Relaxed structures from a DFT study of TiB2 (P6/mmm); AlB2-type structure, in tension along [0001]

They can include metastable forms, forms that only their symmetry keeps from distorting, and reference structures, such as a clean host or a free molecule. Many lattices were held, and may come from another functional.

The crystal (TiB2), relaxed in r2SCAN with its tensile strain held at 1% and its other strains free:
{"group": "P6/mmm", "cell": {"a": 3.02, "c": 3.255}, "sites": [["B", "2d", "1/3", "2/3", 0.5], ["Ti", "1a", 0, 0, 0]]}

The crystal (TiB2), relaxed in r2SCAN with its tensile strain held at 2.5% and its other strains free:
{"group": "P6/mmm", "cell": {"a": 3.015, "c": 3.303}, "sites": [["B", "2d", "1/3", "2/3", 0.5], ["Ti", "1a", 0, 0, 0]]}

The crystal (TiB2), relaxed in r2SCAN with its tensile strain held at 5% and its other strains free:
{"group": "P6/mmm", "cell": {"a": 3.007, "c": 3.384}, "sites": [["B", "2d", "1/3", "2/3", 0.5], ["Ti", "1a", 0, 0, 0]]}

The crystal (TiB2), relaxed in r2SCAN with its tensile strain held at 7.5% and its other strains free:
{"group": "P6/mmm", "cell": {"a": 3.0, "c": 3.465}, "sites": [["B", "2d", "1/3", "2/3", 0.5], ["Ti", "1a", 0, 0, 0]]}

The crystal (TiB2), relaxed in r2SCAN with its tensile strain held at 10% and its other strains free:
{"group": "P6/mmm", "cell": {"a": 2.994, "c": 3.545}, "sites": [["B", "2d", "1/3", "2/3", 0.5], ["Ti", "1a", 0, 0, 0]]}

The crystal (TiB2), relaxed in r2SCAN with its tensile strain held at 12.5% and its other strains free:
{"group": "P6/mmm", "cell": {"a": 2.989, "c": 3.626}, "sites": [["B", "2d", "1/3", "2/3", 0.5], ["Ti", "1a", 0, 0, 0]]}

The crystal (TiB2), relaxed in r2SCAN with its tensile strain held at 15% and its other strains free:
{"group": "P6/mmm", "cell": {"a": 2.985, "c": 3.706}, "sites": [["B", "2d", "1/3", "2/3", 0.5], ["Ti", "1a", 0, 0, 0]]}

The crystal (TiB2), relaxed in r2SCAN with its tensile strain held at 17.5% and its other strains free:
{"group": "P6/mmm", "cell": {"a": 2.98, "c": 3.787}, "sites": [["B", "2d", "1/3", "2/3", 0.5], ["Ti", "1a", 0, 0, 0]]}

The crystal (TiB2), relaxed in r2SCAN with its tensile strain held at 20% and its other strains free:
{"group": "P6/mmm", "cell": {"a": 2.975, "c": 3.867}, "sites": [["B", "2d", "1/3", "2/3", 0.5], ["Ti", "1a", 0, 0, 0]]}

The crystal (TiB2), relaxed in r2SCAN with its tensile strain held at 22.5% and its other strains free:
{"group": "P6/mmm", "cell": {"a": 2.971, "c": 3.948}, "sites": [["B", "2d", "1/3", "2/3", 0.5], ["Ti", "1a", 0, 0, 0]]}

The crystal (TiB2), relaxed in r2SCAN with its tensile strain held at 25% and its other strains free:
{"group": "P6/mmm", "cell": {"a": 2.969, "c": 4.029}, "sites": [["B", "2d", "1/3", "2/3", 0.5], ["Ti", "1a", 0, 0, 0]]}

The crystal (TiB2), relaxed in r2SCAN with its tensile strain held at 27.5% and its other strains free:
{"group": "P6/mmm", "cell": {"a": 2.966, "c": 4.109}, "sites": [["B", "2d", "1/3", "2/3", 0.5], ["Ti", "1a", 0, 0, 0]]}

The crystal (TiB2), relaxed in r2SCAN with its tensile strain held at 30% and its other strains free:
{"group": "P6/mmm", "cell": {"a": 2.963, "c": 4.19}, "sites": [["B", "2d", "1/3", "2/3", 0.5], ["Ti", "1a", 0, 0, 0]]}

The crystal (TiB2), relaxed in r2SCAN with its tensile strain held at 35% and its other strains free:
{"group": "P6/mmm", "cell": {"a": 2.958, "c": 4.351}, "sites": [["B", "2d", "1/3", "2/3", 0.5], ["Ti", "1a", 0, 0, 0]]}

The crystal (TiB2), relaxed in r2SCAN with its tensile strain held at 37.5% and its other strains free:
{"group": "P6/mmm", "cell": {"a": 2.953, "c": 4.431}, "sites": [["B", "2d", "1/3", "2/3", 0.5], ["Ti", "1a", 0, 0, 0]]}

The crystal (TiB2), relaxed in r2SCAN with its tensile strain held at 40% and its other strains free:
{"group": "P6/mmm", "cell": {"a": 2.949, "c": 4.512}, "sites": [["B", "2d", "1/3", "2/3", 0.5], ["Ti", "1a", 0, 0, 0]]}

The crystal (TiB2), relaxed in r2SCAN with its tensile strain held at 32.5% and its other strains free:
{"group": "P6/mmm", "cell": {"a": 2.96, "c": 4.27}, "sites": [["B", "2d", "1/3", "2/3", 0.5], ["Ti", "1a", 0, 0, 0]]}

The crystal (TiB2), relaxed in PBEsol with its tensile strain held at 1% and its other strains free:
{"group": "P6/mmm", "cell": {"a": 3.013, "c": 3.217}, "sites": [["B", "2d", "1/3", "2/3", 0.5], ["Ti", "1a", 0, 0, 0]]}

The crystal (TiB2), relaxed in PBEsol with its tensile strain held at 2.5% and its other strains free:
{"group": "P6/mmm", "cell": {"a": 3.007, "c": 3.265}, "sites": [["B", "2d", "1/3", "2/3", 0.5], ["Ti", "1a", 0, 0, 0]]}

The crystal (TiB2), relaxed in PBEsol with its tensile strain held at 5% and its other strains free:
{"group": "P6/mmm", "cell": {"a": 2.999, "c": 3.345}, "sites": [["B", "2d", "1/3", "2/3", 0.5], ["Ti", "1a", 0, 0, 0]]}

The crystal (TiB2), relaxed in PBEsol with its tensile strain held at 7.5% and its other strains free:
{"group": "P6/mmm", "cell": {"a": 2.991, "c": 3.425}, "sites": [["B", "2d", "1/3", "2/3", 0.5], ["Ti", "1a", 0, 0, 0]]}

The crystal (TiB2), relaxed in PBEsol with its tensile strain held at 10% and its other strains free:
{"group": "P6/mmm", "cell": {"a": 2.985, "c": 3.504}, "sites": [["B", "2d", "1/3", "2/3", 0.5], ["Ti", "1a", 0, 0, 0]]}

The crystal (TiB2), relaxed in PBEsol with its tensile strain held at 12.5% and its other strains free:
{"group": "P6/mmm", "cell": {"a": 2.978, "c": 3.584}, "sites": [["B", "2d", "1/3", "2/3", 0.5], ["Ti", "1a", 0, 0, 0]]}

The crystal (TiB2), relaxed in PBEsol with its tensile strain held at 15% and its other strains free:
{"group": "P6/mmm", "cell": {"a": 2.974, "c": 3.663}, "sites": [["B", "2d", "1/3", "2/3", 0.5], ["Ti", "1a", 0, 0, 0]]}

The crystal (TiB2), relaxed in PBEsol with its tensile strain held at 17.5% and its other strains free:
{"group": "P6/mmm", "cell": {"a": 2.969, "c": 3.743}, "sites": [["B", "2d", "1/3", "2/3", 0.5], ["Ti", "1a", 0, 0, 0]]}

The crystal (TiB2), relaxed in PBEsol with its tensile strain held at 20% and its other strains free:
{"group": "P6/mmm", "cell": {"a": 2.964, "c": 3.823}, "sites": [["B", "2d", "1/3", "2/3", 0.5], ["Ti", "1a", 0, 0, 0]]}

The crystal (TiB2), relaxed in PBEsol with its tensile strain held at 22.5% and its other strains free:
{"group": "P6/mmm", "cell": {"a": 2.959, "c": 3.902}, "sites": [["B", "2d", "1/3", "2/3", 0.5], ["Ti", "1a", 0, 0, 0]]}

The crystal (TiB2), relaxed in PBEsol with its tensile strain held at 25% and its other strains free:
{"group": "P6/mmm", "cell": {"a": 2.957, "c": 3.982}, "sites": [["B", "2d", "1/3", "2/3", 0.5], ["Ti", "1a", 0, 0, 0]]}

The crystal (TiB2), relaxed in PBEsol with its tensile strain held at 27.5% and its other strains free:
{"group": "P6/mmm", "cell": {"a": 2.954, "c": 4.062}, "sites": [["B", "2d", "1/3", "2/3", 0.5], ["Ti", "1a", 0, 0, 0]]}

The crystal (TiB2), relaxed in PBEsol with its tensile strain held at 30% and its other strains free:
{"group": "P6/mmm", "cell": {"a": 2.951, "c": 4.141}, "sites": [["B", "2d", "1/3", "2/3", 0.5], ["Ti", "1a", 0, 0, 0]]}

The crystal (TiB2), relaxed in PBEsol with its tensile strain held at 32.5% and its other strains free:
{"group": "P6/mmm", "cell": {"a": 2.948, "c": 4.221}, "sites": [["B", "2d", "1/3", "2/3", 0.5], ["Ti", "1a", 0, 0, 0]]}

The crystal (TiB2), relaxed in PBEsol with its tensile strain held at 37.5% and its other strains free:
{"group": "P6/mmm", "cell": {"a": 2.943, "c": 4.38}, "sites": [["B", "2d", "1/3", "2/3", 0.5], ["Ti", "1a", 0, 0, 0]]}

The crystal (TiB2), relaxed in PBEsol with its tensile strain held at 40% and its other strains free:
{"group": "P6/mmm", "cell": {"a": 2.939, "c": 4.46}, "sites": [["B", "2d", "1/3", "2/3", 0.5], ["Ti", "1a", 0, 0, 0]]}

The crystal (TiB2), relaxed in PBEsol with its tensile strain held at 35% and its other strains free:
{"group": "P6/mmm", "cell": {"a": 2.946, "c": 4.301}, "sites": [["B", "2d", "1/3", "2/3", 0.5], ["Ti", "1a", 0, 0, 0]]}

The crystal (TiB2), relaxed in RPBE with its tensile strain held at 1% and its other strains free:
{"group": "P6/mmm", "cell": {"a": 3.044, "c": 3.28}, "sites": [["B", "2d", "1/3", "2/3", 0.5], ["Ti", "1a", 0, 0, 0]]}

The crystal (TiB2), relaxed in RPBE with its tensile strain held at 2.5% and its other strains free:
{"group": "P6/mmm", "cell": {"a": 3.039, "c": 3.328}, "sites": [["B", "2d", "1/3", "2/3", 0.5], ["Ti", "1a", 0, 0, 0]]}

The crystal (TiB2), relaxed in RPBE with its tensile strain held at 5% and its other strains free:
{"group": "P6/mmm", "cell": {"a": 3.03, "c": 3.409}, "sites": [["B", "2d", "1/3", "2/3", 0.5], ["Ti", "1a", 0, 0, 0]]}

The crystal (TiB2), relaxed in RPBE with its tensile strain held at 7.5% and its other strains free:
{"group": "P6/mmm", "cell": {"a": 3.024, "c": 3.491}, "sites": [["B", "2d", "1/3", "2/3", 0.5], ["Ti", "1a", 0, 0, 0]]}

The crystal (TiB2), relaxed in RPBE with its tensile strain held at 10% and its other strains free:
{"group": "P6/mmm", "cell": {"a": 3.018, "c": 3.572}, "sites": [["B", "2d", "1/3", "2/3", 0.5], ["Ti", "1a", 0, 0, 0]]}

The crystal (TiB2), relaxed in RPBE with its tensile strain held at 12.5% and its other strains free:
{"group": "P6/mmm", "cell": {"a": 3.012, "c": 3.653}, "sites": [["B", "2d", "1/3", "2/3", 0.5], ["Ti", "1a", 0, 0, 0]]}

The crystal (TiB2), relaxed in RPBE with its tensile strain held at 15% and its other strains free:
{"group": "P6/mmm", "cell": {"a": 3.008, "c": 3.734}, "sites": [["B", "2d", "1/3", "2/3", 0.5], ["Ti", "1a", 0, 0, 0]]}

The crystal (TiB2), relaxed in RPBE with its tensile strain held at 17.5% and its other strains free:
{"group": "P6/mmm", "cell": {"a": 3.003, "c": 3.815}, "sites": [["B", "2d", "1/3", "2/3", 0.5], ["Ti", "1a", 0, 0, 0]]}

The crystal (TiB2), relaxed in RPBE with its tensile strain held at 20% and its other strains free:
{"group": "P6/mmm", "cell": {"a": 2.998, "c": 3.896}, "sites": [["B", "2d", "1/3", "2/3", 0.5], ["Ti", "1a", 0, 0, 0]]}

The crystal (TiB2), relaxed in RPBE with its tensile strain held at 22.5% and its other strains free:
{"group": "P6/mmm", "cell": {"a": 2.994, "c": 3.978}, "sites": [["B", "2d", "1/3", "2/3", 0.5], ["Ti", "1a", 0, 0, 0]]}

The crystal (TiB2), relaxed in RPBE with its tensile strain held at 25% and its other strains free:
{"group": "P6/mmm", "cell": {"a": 2.992, "c": 4.059}, "sites": [["B", "2d", "1/3", "2/3", 0.5], ["Ti", "1a", 0, 0, 0]]}

The crystal (TiB2), relaxed in RPBE with its tensile strain held at 27.5% and its other strains free:
{"group": "P6/mmm", "cell": {"a": 2.989, "c": 4.14}, "sites": [["B", "2d", "1/3", "2/3", 0.5], ["Ti", "1a", 0, 0, 0]]}

The crystal (TiB2), relaxed in RPBE with its tensile strain held at 30% and its other strains free:
{"group": "P6/mmm", "cell": {"a": 2.986, "c": 4.221}, "sites": [["B", "2d", "1/3", "2/3", 0.5], ["Ti", "1a", 0, 0, 0]]}

The crystal (TiB2), relaxed in RPBE with its tensile strain held at 35% and its other strains free:
{"group": "P6/mmm", "cell": {"a": 2.981, "c": 4.384}, "sites": [["B", "2d", "1/3", "2/3", 0.5], ["Ti", "1a", 0, 0, 0]]}

The crystal (TiB2), relaxed in RPBE with its tensile strain held at 37.5% and its other strains free:
{"group": "P6/mmm", "cell": {"a": 2.977, "c": 4.465}, "sites": [["B", "2d", "1/3", "2/3", 0.5], ["Ti", "1a", 0, 0, 0]]}

The crystal (TiB2), relaxed in RPBE with its tensile strain held at 40% and its other strains free:
{"group": "P6/mmm", "cell": {"a": 2.973, "c": 4.546}, "sites": [["B", "2d", "1/3", "2/3", 0.5], ["Ti", "1a", 0, 0, 0]]}

The crystal (TiB2), relaxed in RPBE with its tensile strain held at 32.5% and its other strains free:
{"group": "P6/mmm", "cell": {"a": 2.984, "c": 4.302}, "sites": [["B", "2d", "1/3", "2/3", 0.5], ["Ti", "1a", 0, 0, 0]]}
